DFT results

| formula | symmetry | method | m_e* [m_0] |
|---|---|---|---|
| KCuAlF6 | Pnma | r²SCAN | 16.00 |
| Al2O3 (alumina) | P2/c | r²SCAN | 0.41 |
| K2PbNiO4 | C2 | r²SCAN+U | 0.45 |
| KCaMnCl6 | C2/c | r²SCAN+U+rVV10 | 19.00 |
| CoMnAlO4 | P4122 | r²SCAN+U | 2.20 |
| Mg(IO3)2·4H2O | P2_1/c | r²SCAN+rVV10 | 2.50 |
| Dy2Zn(SO4)2(TeO3)2 | P-1 | r²SCAN | 2.70 |
| CoRhF6 | P-1 | r²SCAN+U | 5.50 |
| Tl2BeGeTe4 | I-42m | r²SCAN+rVV10 | 0.53 |
| NaBO2 | R-3c | r²SCAN | 0.55 |
| Tl2Ag(CO3)2 | C2/m | r²SCAN | 0.57 |
| MnAlO3 | P-1 | r²SCAN+U | 7.60 |
| YPd2F11 | I4/mcm | r²SCAN | 1.40 |
| monoclinic silver(II) oxide | - | r²SCAN | 0.61 |
| CaMn2O4 | P2_1/m | r²SCAN+U | 2.20 |
| C14H19NO3S | P-1 | r²SCAN+rVV10 | 15.00 |
| Cs3Br3F | C2/m | r²SCAN+rVV10 | 22.00 |
| CaNi2O4 | P-1 | r²SCAN+U | 1.60 |
| Ba2GdUO6 | C2/m | r²SCAN+U | 2.00 |
| K2Tl3Cl5 | C2/m | r²SCAN+rVV10 | 0.93 |
| LaAg3F6 | P2_1/c | r²SCAN | 0.63 |
| C12H10N2O3 | P-1 | r²SCAN+rVV10 | 12.00 |
| Cs2PdI2Cl2 | Cmmm | r²SCAN+rVV10 | 0.57 |
| CoIn2GeO6 | R3 | r²SCAN+U | 0.25 |